Simulation summary

non-crystalline In–Ga–Zn oxide with [In]:[Ga]:[Zn] = 2:1:3, O atom (bonded to 1 In, 1 Ga and 2 Zn; 2.80 Å from the defect) at interstitial H (charge -1; as a hydroxyl; nearest metals Zn at 2.3 Å, Zn at 2.4 Å, Ga at 2.7 Å, Zn at 2.9 Å and Ga at 3.0 Å) by r2SCAN meta-GGA (remark: such values missed their lab check; a learned potential made the glass; it may ionize in a larger cell; metals trap two of the electrons, and in HSE06 such forms are almost never as stable as charge +1; the sign means little, as η is near 1) => quadrupole coupling C_Q of ¹⁷O -3.28 MHz, field-gradient asymmetry η 0.92
amorphous In-Zn-O with In:Zn = 1:2, O atom (bonded to 2 In and 2 Zn; 3.60 Å from the defect) at interstitial H (charge +1; as a hydroxyl; nearest metals Zn at 2.4 Å, Zn at 2.4 Å, Zn at 2.5 Å, Zn at 2.6 Å and In at 2.8 Å) by HSE06 on r2SCAN geometries (remark: such values missed their lab check; a learned potential made the glass) => quadrupole coupling C_Q of ¹⁷O -1.81 MHz
amorphous Ga-Zn oxide (Ga:Zn = 1:1), O atom (bonded to 2 Ga and 1 Zn; 3.82 Å from the defect) at interstitial H (charge +1; as a hydroxyl; nearest metals Zn at 2.3 Å, Zn at 2.4 Å, Zn at 2.4 Å, Zn at 2.6 Å and Ga at 3.6 Å) by LAK on r2SCAN geometries (remark: such values missed their lab check; a learned potential made the glass) => quadrupole coupling C_Q of ¹⁷O 4.75 MHz
non-crystalline In–Ga–Zn oxide with [In]:[Ga]:[Zn] = 3:2:1, O atom (bonded to 2 In and 1 Zn; 3.08 Å from the defect) at an O vacancy (charge +2; the missing O was bonded to 1 In, 1 Ga and 1 Zn; nearest metals Ga at 2.2 Å, In at 2.5 Å, Zn at 2.6 Å, In at 3.1 Å and Ga at 3.5 Å) by HSE06 on r2SCAN geometries (remark: such values missed their lab check; a learned potential made the glass) => quadrupole coupling C_Q of ¹⁷O 4.02 MHz
amorphous Ga-Zn-O with Ga:Zn = 2:1, O atom (bonded to 2 Ga and 1 Zn at 1.83 to 2.02 Å), defect-free, quenched sample 7 by r2SCAN meta-GGA (remark: such values missed their lab check; a learned potential made the glass) => quadrupole coupling C_Q of ¹⁷O 5.04 MHz, field-gradient asymmetry η 0.52
amorphous In-Zn-O with In:Zn = 2:1, O atom (bonded to 3 In and 1 Zn at 2.04 to 2.36 Å), defect-free, quenched sample 8 by HSE06 on r2SCAN geometries (remark: such values missed their lab check; a learned potential made the glass) => quadrupole coupling C_Q of ¹⁷O 3.32 MHz
amorphous In-Ga-O with In:Ga = 1:5, O atom (bonded to 3 Ga at 1.83 to 1.99 Å), defect-free, quenched sample 7 by r2SCAN meta-GGA (remark: such values missed their lab check; a learned potential made the glass; the sign means little, as η is near 1) => quadrupole coupling C_Q of ¹⁷O -4.90 MHz, field-gradient asymmetry η 0.91
non-crystalline In–Ga–Zn oxide with [In]:[Ga]:[Zn] = 3:1:1, O atom (bonded to 3 In and 1 Zn; 3.02 Å from the defect) at an O vacancy holding one H (charge +1; as H on metal; the missing O was bonded to 2 In and 1 Ga; nearest metals Ga at 1.8 Å, In at 2.1 Å, In at 2.6 Å, In at 3.2 Å and In at 3.7 Å) by HSE06 on r2SCAN geometries (remark: such values missed their lab check; a learned potential made the glass) => quadrupole coupling C_Q of ¹⁷O -4.08 MHz
amorphous In-Ga oxide (In:Ga = 1:1), O atom (bonded to 3 In and 1 Ga; 3.36 Å from the defect) at an O vacancy with one H 2.1 Å away (charge -1; as H on metal; the missing O was bonded to 1 In and 2 Ga; the metals nearest to the vacant site are Ga at 1.4 Å, In at 1.7 Å, Ga at 2.5 Å, Ga at 3.4 Å and Ga at 3.4 Å) by HSE06 on r2SCAN geometries (remark: such values missed their lab check; a learned potential made the glass; the structure isn't a minimum in HSE06; metals trap two of the electrons, and in HSE06 such forms are almost never as stable as charge +1) => quadrupole coupling C_Q of ¹⁷O 1.74 MHz
amorphous In-Ga oxide (In:Ga = 3:1), O atom (bonded to 4 In; 3.16 Å from the defect) at an O vacancy (charge 0; the missing O was bonded to 3 In and 1 Ga; nearest metals Ga at 1.6 Å, In at 2.0 Å, In at 2.3 Å, In at 2.7 Å and Ga at 3.4 Å) by r2SCAN meta-GGA (remark: such values missed their lab check; a learned potential made the glass; it may ionize in a larger cell) => quadrupole coupling C_Q of ¹⁷O -2.58 MHz, field-gradient asymmetry η 0.55
a-InGaZnO4 (cooling rate 3 K/ps), O atom (neighbours Ga at 1.90 Å (which has 4 O), Zn at 1.96 Å (4 O), Ga at 1.97 Å (4 O), Zn at 2.12 Å (5 O); 3.67 Å from the defect) at interstitial H (charge -1; as H on metal; nearest metals Zn at 1.6 Å, Ga at 1.7 Å, Zn at 3.0 Å, Ga at 3.2 Å and In at 3.3 Å) by HSE06 on r2SCAN geometries (remark: such values missed their lab check; a learned potential made the glass; usually not the lowest form at this charge) => quadrupole coupling C_Q of ¹⁷O 2.40 MHz, field-gradient asymmetry η 0.16
amorphous Ga-Zn-O with Ga:Zn = 5:1, O atom (bonded to 2 Ga and 1 Zn at 1.79 to 2.01 Å), defect-free, quenched sample 3 by r2SCAN meta-GGA (remark: such values missed their lab check; a learned potential made the glass; the sign means little, as η is near 1) => quadrupole coupling C_Q of ¹⁷O 4.03 MHz, field-gradient asymmetry η 0.93
non-crystalline In–Ga–Zn oxide with [In]:[Ga]:[Zn] = 1:3:2, O atom (bonded to 1 In and 2 Ga at 1.85 to 2.34 Å), defect-free, quenched sample 6 by HSE06 on r2SCAN geometries (remark: such values missed their lab check; a learned potential made the glass) => quadrupole coupling C_Q of ¹⁷O 5.38 MHz
amorphous Ga-Zn-O with Ga:Zn = 1:2, O atom (bonded to 1 Ga and 3 Zn; 3.02 Å from the defect) at an O vacancy (charge 0; the missing O was bonded to 1 Ga and 2 Zn; nearest metals Zn at 1.3 Å, Ga at 1.6 Å, Zn at 1.7 Å, Zn at 3.4 Å and Ga at 3.5 Å) by HSE06 on r2SCAN geometries (remark: such values missed their lab check; a learned potential made the glass) => quadrupole coupling C_Q of ¹⁷O 2.96 MHz
non-crystalline In–Ga–Zn oxide with [In]:[Ga]:[Zn] = 1:1:2, O atom (bonded to 1 In and 2 Zn; 2.82 Å from the defect) at an O vacancy with one H 3.1 Å away (charge -1; as H on metal; the missing O was bonded to 1 In, 1 Ga and 2 Zn; the metals nearest to the vacant site are In at 1.7 Å, In at 2.1 Å, Zn at 2.2 Å, Ga at 2.7 Å and Zn at 3.2 Å) by LAK on r2SCAN geometries (remark: such values missed their lab check; a learned potential made the glass; metals trap two of the electrons, and in HSE06 such forms are almost never as stable as charge +1; includes a lasting rearrangement of the glass) => quadrupole coupling C_Q of ¹⁷O 3.84 MHz
non-crystalline In–Ga–Zn oxide with [In]:[Ga]:[Zn] = 2:3:1, O atom (bonded to 1 In, 2 Ga and 1 Zn; 3.31 Å from the defect) at an O vacancy (charge +2; the missing O was bonded to 1 In, 1 Ga and 1 Zn; nearest metals Zn at 1.7 Å, Ga at 1.9 Å, In at 2.3 Å, Ga at 3.5 Å and Ga at 3.8 Å) by r2SCAN meta-GGA (remark: such values missed their lab check; a learned potential made the glass) => quadrupole coupling C_Q of ¹⁷O 2.42 MHz, field-gradient asymmetry η 0.55
non-crystalline In–Ga–Zn oxide with [In]:[Ga]:[Zn] = 1:4:1, O atom (bonded to 1 In and 3 Ga; 2.94 Å from the defect) at an O vacancy (charge 0; the missing O was bonded to 3 Ga and 1 Zn; nearest metals Ga at 1.4 Å, Ga at 1.8 Å, Ga at 2.4 Å, Zn at 2.5 Å and Ga at 3.7 Å) by LAK on r2SCAN geometries (remark: such values missed their lab check; a learned potential made the glass) => quadrupole coupling C_Q of ¹⁷O 2.65 MHz
amorphous Ga-Zn-O with Ga:Zn = 1:5, O atom (bonded to 4 Zn; 2.59 Å from the defect) at an O vacancy holding two H (charge 0; as two H on metals; the missing O was bonded to 4 Zn; nearest metals Zn at 1.6 Å, Zn at 2.1 Å, Zn at 2.1 Å, Zn at 2.7 Å and Zn at 3.5 Å) by r2SCAN meta-GGA (remark: such values missed their lab check; a learned potential made the glass; includes a lasting rearrangement of the glass) => quadrupole coupling C_Q of ¹⁷O -1.81 MHz, field-gradient asymmetry η 0.21
amorphous In-Ga oxide (In:Ga = 1:2), O atom (bonded to 1 In and 3 Ga; 3.75 Å from the defect) at an O vacancy holding one H (charge +1; as H on metal; the missing O was bonded to 1 In and 2 Ga; nearest metals Ga at 1.9 Å, In at 2.3 Å, Ga at 2.5 Å, Ga at 2.8 Å and Ga at 3.5 Å) by HSE06 on r2SCAN geometries (remark: such values missed their lab check; a learned potential made the glass) => quadrupole coupling C_Q of ¹⁷O 1.37 MHz
non-crystalline In–Ga–Zn oxide with [In]:[Ga]:[Zn] = 5:1:6, O atom (bonded to 1 In, 1 Ga and 1 Zn; 2.89 Å from the defect) (the higher in coupling of 2 such) at an O vacancy (charge 0; the missing O was bonded to 4 Zn; nearest metals Zn at 1.6 Å, Zn at 1.6 Å, Zn at 1.7 Å, Zn at 2.1 Å and Ga at 3.5 Å) by HSE06 on r2SCAN geometries (remark: such values missed their lab check; a learned potential made the glass) => quadrupole coupling C_Q of ¹⁷O 5.30 MHz
amorphous In-Zn oxide (In:Zn = 1:3), O atom (bonded to 1 In and 3 Zn at 2.02 to 2.36 Å), defect-free, quenched sample 7 by HSE06 on r2SCAN geometries (remark: such values missed their lab check; a learned potential made the glass; the sign means little, as η is near 1) => quadrupole coupling C_Q of ¹⁷O -1.49 MHz
amorphous In-Zn-O with In:Zn = 1:5, O atom (bonded to 2 In and 2 Zn; to 2 In and 1 Zn without the defect; 3.45 Å from the defect) at interstitial H (charge -1; as a hydroxyl; nearest metals Zn at 2.5 Å, Zn at 2.5 Å, Zn at 2.5 Å, Zn at 2.6 Å and Zn at 3.1 Å) by r2SCAN meta-GGA (remark: such values missed their lab check; a learned potential made the glass; it may ionize in a larger cell; metals trap two of the electrons, and in HSE06 such forms are almost never as stable as charge +1) => quadrupole coupling C_Q of ¹⁷O 3.04 MHz, field-gradient asymmetry η 0.72
amorphous In-Ga-O with In:Ga = 2:1, O atom (bonded to 3 In and 1 Ga; 3.07 Å from the defect) at an O vacancy holding one H (charge -1; as H on metal; the missing O was bonded to 2 In and 1 Ga; nearest metals In at 1.6 Å, Ga at 1.8 Å, In at 2.2 Å, In at 3.5 Å and In at 3.5 Å) by r2SCAN meta-GGA (remark: such values missed their lab check; a learned potential made the glass; it may ionize in a larger cell; metals trap two of the electrons, and in HSE06 such forms are almost never as stable as charge +1) => quadrupole coupling C_Q of ¹⁷O 2.04 MHz, field-gradient asymmetry η 0.74
non-crystalline In–Ga–Zn oxide with [In]:[Ga]:[Zn] = 1:2:1, O atom (bonded to 1 In and 2 Ga; to 1 In, 2 Ga and 1 Zn without the defect; 2.00 Å from the defect) at an O vacancy (charge 0; the missing O was bonded to 2 Ga and 2 Zn; nearest metals Ga at 1.3 Å, Zn at 1.8 Å, Zn at 2.0 Å, Ga at 2.4 Å and Ga at 3.2 Å) by r2SCAN meta-GGA (remark: such values missed their lab check; a learned potential made the glass; includes a lasting rearrangement of the glass) => quadrupole coupling C_Q of ¹⁷O 5.37 MHz, field-gradient asymmetry η 0.50